DFT results

PET-OMat-S (machine-learned potential) gives C$_{3}$TaTiV in P3m1 an incompressibility of 275 GPa.

PET-MAD-S 1.6 (machine-learned potential) gives C$_{2}$Cd$_{3}$S$_{2}$Zn$_{3}$ in Cmm2 an incompressibility of 74 GPa.